First-principles data

According to HSE06 on r²SCAN geometries, a Zn atom (with a share of the trapped electrons; neighbours O at 1.98, 2.09 and 2.12 Å; nearest metal Zn at 2.55 Å; 1.58 Å from the defect) at an O vacancy (charge 0; the missing O was bonded to 1 In, 1 Ga and 2 Zn; nearest metals Zn at 1.6 Å, Zn at 1.7 Å, In at 2.2 Å, Ga at 2.4 Å and Zn at 2.8 Å) in amorphous 1:3:6 indium-gallium-zinc oxide (remark: such values missed their lab check; a learned potential made the glass) has a ⁶⁷Zn NMR quadrupolar coupling parameter C_Q of -20.1 MHz and a quadrupolar asymmetry of 0.70.
At the HSE06 on r²SCAN geometries level, a Zn atom (bonded to 4 O; 2.70 Å from the defect) at interstitial H (charge -1; as a hydroxyl; nearest metals Zn at 2.5 Å, Zn at 2.6 Å, Ga at 2.7 Å, Zn at 2.7 Å and Ga at 2.7 Å) in a-GaZnO (Ga:Zn = 1:2) (remark: such values missed their lab check; a learned potential made the glass; metals trap two of the electrons, and in HSE06 such forms are almost never as stable as charge +1; includes a lasting rearrangement of the glass) shows a ⁶⁷Zn NMR quadrupolar coupling parameter C_Q of 28.9 MHz.
According to LAK on r²SCAN geometries, a Zn atom (bonded to 4 O; 3.51 Å from the defect) at an O vacancy (charge +2; the missing O was bonded to 4 Zn; nearest metals Zn at 1.9 Å, Zn at 2.0 Å, Zn at 2.1 Å, Zn at 2.9 Å and Zn at 3.3 Å) in a-InZnO (In:Zn = 1:5) (remark: such values missed their lab check; a learned potential made the glass) has a ⁶⁷Zn NMR quadrupolar coupling parameter C_Q of 14.1 MHz.
At the LAK on r²SCAN geometries level, a Zn atom (bonded to 4 O; 2.81 Å from the defect) at interstitial H (charge -1; as a hydroxyl; nearest metals Zn at 2.2 Å, Zn at 2.4 Å, Zn at 2.4 Å, Zn at 2.4 Å and Zn at 2.8 Å) in amorphous Ga-Zn oxide (Ga:Zn = 1:5) (remark: such values missed their lab check; a learned potential made the glass; it may ionize in a larger cell; metals trap two of the electrons, and in HSE06 such forms are almost never as stable as charge +1; includes a lasting rearrangement of the glass) shows a ⁶⁷Zn NMR quadrupolar coupling parameter C_Q of -13.1 MHz.